Computed values

Within r²SCAN, Au2Ho2Sn in P42/mnm is found to have a DOS at E_F of 0.30 per eV per atom. KBaUS4 in I4mm was studied in r²SCAN+rVV10, where its occupation n_3p per K atom equals 6.0, its centre of gravity of the occupied K 3p states with respect to the top of the valence band equals -13.21 eV, its occupation n_5p per Ba atom equals 6.0, its centre of gravity of the occupied Ba 5p states with respect to the top of the valence band equals -12.80 eV, its occupation n_6d per U atom equals 2.8 and its occupation n_5f per U atom equals 2.9.